Computed values

We ran PBE on HfTi₃O₈ (No. 71) (remark: doubtful: the cell and its end members may not have kept one structure) and found that its alloy formation enthalpy from the P42/mnm parent compounds TiO₂ and HfO₂ is 15.23 meV atom⁻¹.
We ran MACE-MPA-0 (machine-learned potential) on HfTiO4 (I41md) and found that its alloy formation enthalpy from the P42/mnm parent compounds TiO₂ and HfO₂ is 23.70 meV atom⁻¹.